| formula | symmetry | case | theory | remark | result | measured |
|---|---|---|---|---|---|---|
| Ruddlesden-Popper SnBa2O4 | - | - | r²SCAN | - | unit-cell parameter a 4.159 Å; lattice constant c 13.31 Å | a = 4.14, c = 13.295 Å (K2MgF4 type) |
| SnCu2Te3 | Cm, #8 | Se-for-Te substitution (Se_Te) (next to 3 Cu and 1 Sn), 1 of 15 replaced | r²SCAN | - | unit-cell parameter a 7.452 Å; lattice constant b 12.93 Å; lattice constant c 4.343 Å; average of the 4 shortest interatomic distances from the doping site 2.473 Å; volume change per atom -1.313 % | - |
| Hf3PtS8 | - | sheet | r²SCAN | - | unit-cell parameter a 3.625 Å; lattice constant b 12.26 Å; out-of-plane distance between the outermost atoms 3.011 Å | - |
| H4CdCN2OCl2 | P-1, #2 | - | rVV10 | - | unit-cell parameter a 3.803 Å; lattice constant b 8.078 Å; lattice constant c 9.670 Å | - |
| MoV2TiO6 | R3, #146 | Nb-for-Ti substitution (Nb_Ti), 1 of 4 replaced | r²SCAN | doubtful | unit-cell parameter a 5.038 Å; lattice constant c 14.45 Å; average of the 6 shortest interatomic distances from the doping site 2.022 Å; volume change per atom 1.081 % | - |
| La10Ge3As3 | P-62m, #189 | Ga-for-Ge substitution (Ga_Ge), 1 of 6 replaced | r²SCAN | - | unit-cell parameter a 9.079 Å; lattice constant c 6.684 Å; average of the 9 shortest interatomic distances from the doping site 3.316 Å; volume change per atom 0.402 % | - |
| La4AlSn3 | Pmm2 | Ge substituting for Al, 1 in 4 | r²SCAN | - | unit-cell parameter a 4.403 Å; lattice constant b 4.816 Å; lattice constant c 11.92 Å; average of the 2 shortest interatomic distances from the doping site 2.954 Å; volume change per atom -0.595 % | - |
| Al4InBAs6 | P3m1, #156 | Ge-for-As substitution (Ge_As) (site 4 of 6), 1 of 24 replaced | r²SCAN | - | unit-cell parameter a 3.966 Å; lattice constant c 19.64 Å; average of the 4 shortest interatomic distances from the doping site 2.438 Å; volume change per atom -0.125 % | - |